First-principles data

- tetragonal Zr2TiAu (P4/mmm, #123), (110) surface, 8.8 Å film: LDA (remark: doubtful: it includes the strain energy of another functional's geometry) E_surf 1.82 J m⁻²
- hexagonal Sc6ZnTe2 (P-62m, #189), Y_Sc center (12-fold site), 1 in 18: PET-OMat-S (machine-learned potential) energy of substitution 0.24 eV
- trigonal MgLaAg (P31m, #157), Pt_Ag center (next to 3 La and 6 Mg), 1 in 9: HSE06 density of states N(E) averaged over approximately E_F ± 0.4 eV 0.770 states/eV per atom
- TaPt2 (I4/mmm), Co substituting for Pt, 1 in 18: r²SCAN energy of substitution 1.37 eV
- monoclinic RuCuO4 (P21/c, #14), (001) surface, 10.3 Å film: HSE06 work function 6.23 eV
- BaMg2Au (Cmcm), (001) surface, 12.6 Å film: PBEsol+D3 (remark: doubtful: it includes the strain energy of another functional's geometry) E_surf 0.97 J m⁻²
- triclinic In3GaPSb3 (P1, #1), Si_P center, 1 in 4: PET-OMat-S+D3(BJ) (machine-learned potential) energy of substitution 0.99 eV
- monoclinic ScPdGa4 (P21/m, #11), Ge_Ga center (5-fold site), 1 in 16: r²SCAN energy of substitution 0.56 eV
- Ga2SeS (R3m), sheet, 2 layers: rev-vdW-DF2 electron band mass 0.18 m_e
- orthorhombic YSc6Se7S (Pmm2, #25), far pair: r²SCAN density of states N(E) averaged over approximately E_F ± 0.4 eV 0.433 states/eV per atom, E_int of the pair (< 0 for attraction) 0.244 eV
- triclinic ZrSn3S7Se (P1, #1), neutral V_S center (site 1 of 7), 24-atom cell: HSE06+D3(BJ) theoretical occupied-unoccupied gap 0.000 eV
- tetragonal Ti2CrIr (P4/mmm, #123), neutral Ti_Ir center, 32-atom cell: HSE06 (remark: doubtful: the average over energy may be far from the value at the Fermi level itself, and can even change the other way) density of states N(E) averaged over approximately E_F ± 0.4 eV 0.647 states/eV per atom